Computed values

[r²SCAN] CePdAl₃ [I4mm], (1 0 0) slab, t_film = 4.3 Å: specific surface energy = 1.47 J/m^2
[GGA-PBEsol] ZrTaC [C2/m], (1 1 0) slab, t_film = 12.1 Å: electron work function = 3.07 eV
[optB88-vdW] MgCrAlO₄ [Imma]: N(E) within ~0.4 eV of EF = 0.286 states/eV per atom, spin polarization near the Fermi level = 100 %, highest spin magnetic moment among all atomic sites = 2.732 μ_B
[DFT-LDA] SrMgSn [Pnma] (remark: doubtful: it includes the strain energy of another functional's geometry): enthalpy of formation = -0.62 eV atom⁻¹
[OFR2] Zr2Ti6Si7Ge [Cm]: N(E) within ~0.4 eV of EF = 0.399 states/eV per atom
[r²SCAN] NaLi₂CrO₄ [I4̄2m], (1 0 0) slab, t_film = 12.5 Å: magnetization M = 0.12 μB per atom
[rev-vdW-DF2] Au₃Sb₂ [P2₁/c], Ag replacing Au (6-fold site), 1 of 18 replaced: N(E) within ~0.4 eV of EF = 0.373 states/eV per atom
[r2SCAN+D3(BJ)] Po (polonium) [Pm3̄m], (3 1 1) slab, t_film = 7.0 Å (remark: doubtful: it includes the strain energy of another functional's geometry): specific surface energy = 0.42 J/m^2
[HSE] MgZrN2 [Pnma]: enthalpy of formation = -1.44 eV atom⁻¹
[r²SCAN] B2 PdAl, Bi replacing Al, 1 of 16 replaced: energy of substitution = 2.90 eV
[r²SCAN] KScSeTe [R3m]: reciprocal of the direction-averaged inverse hole effective mass = 0.358 m₀
[r²SCAN] Fe₂Ir₅Rh₅ [P1̄], neutral Ir-on-Rh antisite (next to 2 Fe, 8 Ir and 2 Rh), 36-site supercell (remark: not the ground state): N(E) within ~0.4 eV of EF = 0.995 states/eV per atom, spin polarization near the Fermi level = 3.37 %, total spin magnetic moment of the cell = 20.65 μ_B, highest spin magnetic moment among all atomic sites = 3.183 μ_B
[LDA (VWN)] Sr3Rh4Zn2, (001) film, about 8 Å thick (on the ordered crystal's own axes), with Ir for the outermost Rh (remark: doubtful): N(E) within ~0.2 eV of EF = 1.131 states/eV per atom
[HSE06+D3(BJ)] ZrSeTe [P6₃mc], two-dimensional (2D) nanosheet, 2-layer stack: calculated E_gap = 0.29 eV
[HSE06+D3(BJ)] TaWSSe₃ [P3̄m1], I replacing Se (site 2 of 3), 1 of 18 replaced: N(E) within ~0.4 eV of EF = 0.267 states/eV per atom
[HSE] InAl₅As₆ [C2], Mg replacing In, 1 of 4 replaced (remark: doubtful: it includes the strain energy of another functional's geometry): energy of substitution = 0.66 eV